With HSE06+BSE, we obtain for Rb2O8IBr in I-4m2, No. 119 (under 2.5 GPa) a binding energy of the lowest direct exciton of 2.827 eV and an energy of the lowest bright exciton of 3.173 eV. With G0W0+BSE, we obtain for cesium molybdenum fluoride (Cs2MoF5) in P4/mmm, No. 123 a binding energy of the lowest direct exciton of 4.169 eV and an energy of the lowest bright exciton of 3.771 eV.